DFT results

β-Si3N4 (P63/m), Au on Si's site, charge 0, spin 1/2, about C1 symmetry, nucleus: N with 2 Si at 1.73 to 1.74 Å and 1 Au at 2.05 Å, 3.05 Å from the atom with the most spin by PBEsol on HSE06 geometries (remark: the ground state is unsure) => ¹⁴N isotropic hyperfine coupling constant 11.8 MHz, axial part b of the ¹⁴N hyperfine interaction (A∥ = a_iso + 2b) 5.02 MHz, spin-up minus spin-down electron count in the atom's Voronoi cell 0.090 electrons
Ga1 N1, Fe_{Ga}–V_{N} pair, charge +2, spin 2, about Cs symmetry, nucleus: N with 3 Ga at 1.92 to 1.96 Å and 1 Fe at 1.93 Å, 1.93 Å from the atom with the most spin by DD-PBE0 on HSE06 geometries => ¹⁴N isotropic hyperfine coupling constant 3.37 MHz, axial part b of the ¹⁴N hyperfine interaction (A∥ = a_iso + 2b) 0.74 MHz, quadrupolar coupling constant CQ for nitrogen-14 -0.84 MHz, spin-up minus spin-down electron count in the atom's Voronoi cell 0.131 electrons